Calculated properties

tetragonal AlPtSr in P4/nmm, no. 129 was studied in r2SCAN, where its permittivity at 633 nm (ε1) equals -1.1 and its permittivity at 633 nm (ε2) equals 15.
tetragonal C20H20AgF6N4P in I-4, no. 82 was studied in r2SCAN+rVV10, where its electron mass (in the ab plane) equals 7.9 m_e and its electron mass (along c) equals 2.1 m_e.